Simulation summary

We ran HSE06 hybrid DFT on W_Hf–Zr_Hf in monoclinic HfO2 (P21/c, no. 14) (charge +1, spin 1/2, about C1 symmetry, nucleus: W with 7 O at 1.91 to 2.21 Å, part of the defect and with the most spin) (remark: transition-metal guests' couplings missed their lab check; much of the isotropic part may be the PAW potential's error; the PAW potential made test molecules' isotropic parts too large; the orbital term is left out, and may be large; the isotropic part lacks core polarization; in a test radical the isotropic part was over 25% off the all-electron value) and found that its isotropic component of the ¹⁸³W hyperfine interaction is -175 MHz.